First-principles data

Within PBE0-D3(BJ)/SMD//B3LYP-D4, the aqueous cleavage of the Si-Si bond of SiH2-SiH2 in the ring SiH2(SiH2)4 (a cluster model of amorphous silicon) by HF2⁻ (3 further explicit waters, etchant at 1 mol/L, associative path) (remark: this method missed its lab check; no saddle was found, so a constrained structure stands in for it) is found to have a TS3 free energy relative to infinitely separated reactants (Si–F bond-forming step with 2 H transfers, T = 25 °C) of 91.6 kJ mol⁻¹.
Within rev-vdW-DF2, the reaction CH3CCH3* + O* → CH3CCH2* + OH* on W(110) (remark: not checked against measurements) is found to have a ΔE of reaction with adsorbates at infinite separation of 0.11 eV.
Within optB88-vdW//rev-vdW-DF2, the bond scission of adsorbed SiCl(CH3)2 that gives Si(CH3)2* and Cl* on ruthenium (0001) (remark: the same calculation in rev-vdW-DF2 missed its lab check) is found to have an E_TS − E_IS, with the adsorbed reactant as initial state of 0.05 eV.
ScRh6P4 [P-6] (r2SCAN structure) was studied in PBEsol, where its mean Fermi velocity v_F equals 2.50 ×10⁵ m/s.